Formula; Space group; System; Functional; Result
Ti3Al4C6; R-3m; Hf at the Ti position (HfTi) (site 2 of 2), sublattice concentration 1/12; r2SCAN; density of states within about 0.4 eV of the Fermi level 0.153 states/eV per atom
ScHf2Al9; P4/mmm; -; PBEsol; density of states within about 0.4 eV of the Fermi level 0.376 states/eV per atom
W3TaN4; P-6m2; -; v2-sregTM; density of states within about 0.4 eV of the Fermi level 0.438 states/eV per atom
AuPt5; P4/mmm; -; LDA; density of states within about 0.4 eV of the Fermi level 1.363 states/eV per atom
InZnCa; Pnma; -; MS-B86bl; density of states within about 0.4 eV of the Fermi level 0.410 states/eV per atom
Sn3La4; I-43d; Al at the Sn position (AlSn), sublattice concentration 1/12; r2SCAN+SOC; density of states within about 0.4 eV of the Fermi level 0.564 states/eV per atom
Pd2Au2Al; I4/mmm; -; SOGGA; density of states within about 0.4 eV of the Fermi level 0.311 states/eV per atom
GaPd3Ca2; R-3m; neutral antisite Ga on the Pd sublattice (GaPd), supercell of 24 atoms; r2SCAN; density of states within about 0.4 eV of the Fermi level 0.401 states/eV per atom
MoTiTe4; P-3m1; As at the Te position (AsTe) (site 1 of 4), sublattice concentration 1/24; HSE06; density of states within about 0.4 eV of the Fermi level 0.185 states/eV per atom
Cu4Ru5NiIr2; Cm; -; PBEsol; "density of states within about 0.4 eV of the Fermi level 0.983 states/eV per atom; energy of mixing from IrNi3Cu2 and IrRu3Cu2 in the P-3m1 structure 22.50 meV/atom"
GaIn2P2As; P-3m1; neutral In monovacancy (VIn), supercell of 24 atoms; mBEEF; density of states within about 0.4 eV of the Fermi level 0.431 states/eV per atom
AgY4SeS2; P2/m; -; SOGGA11; density of states within about 0.4 eV of the Fermi level 0.539 states/eV per atom
V2Nb2C3; R3m; -; r2SCAN+SOC; density of states within about 0.4 eV of the Fermi level 0.553 states/eV per atom
Ba3Mg4Au4; Immm; neutral Au vacancy (next to 3 Ba and 6 Mg), 33-atom cell; PBEsol; density of states within about 0.4 eV of the Fermi level 0.573 states/eV per atom
Zr5Ge3; P63/mcm; -; HISS; density of states within about 0.4 eV of the Fermi level 0.367 states/eV per atom
SnAg7Au3; P3m1; neutral interstitial O atom (O_i), supercell of 33 atoms; PBEsol; density of states within about 0.4 eV of the Fermi level 0.282 states/eV per atom